Within r²SCAN with HSE06 band edges, Si vacancy in Al2SiO5 (space group Pnnm) (in the growth that favours it most) (remark: further charges may be stable) is found to have a defect formation energy with E_F halfway between the VBM and CBM of 6.58 eV. the (001) Ca₂Ir₂InSn₃ surface (space group Cm) (Sn termination above CaIr and In) was studied in r²SCAN, where its electron work function equals 4.24 eV. the (101̄) La₃AlCrS₇ surface (space group P2₁) (S termination above S and La) was studied in r²SCAN, where its depth of empty surface states below the conduction band minimum equals 0.14 eV and its tensile surface stress τ averaged over in-plane directions equals 1.6 N/m. Within r²SCAN with HSE06 band edges, OsGa3 (space group P42/mnm) is found to have a p-type pinning level above the valence band edge of -0.50 eV and an n-type pinning energy below the conduction band minimum of -0.53 eV. Within r²SCAN with HSE06 band edges, vanadium incorporated on the magnesium sublattice in Mg₂PN₃ (space group Cmc2₁) (Δμ at the growth limit of lowest defect ΔH_f) is found to have a formation energy at the VBM for charge state -3 of 16.35 eV. the (001) CaSi₂B₂O₈ surface (space group Pnma) (Si₂O₂ termination above O, from the bulk band edges) was studied in HSE, where its CBM depth below vacuum equals 1.08 eV. The (011) surface of Gd3Zn11 (space group Immm) (ending in Zn over Zn and GdZn) was studied in r²SCAN, where its electron work function equals 3.67 eV. Within r²SCAN+rVV10, the (101) surface of anti-Ruddlesden-Popper Ca4Sb2O (space group I4/mmm) (ending in half a plane of CaO over Ca, from the bulk band edges) is found to have a CBM depth below vacuum of 1.68 eV.